First-principles data

## copper vanadium fluoride (CuVF7) in C2/m
r²SCAN+U results
volume: 11.7 Å³ per atom

## indium aluminum oxide (InAlO3) in C2/m
r2SCAN results
volume: 11.8 Å³ per atom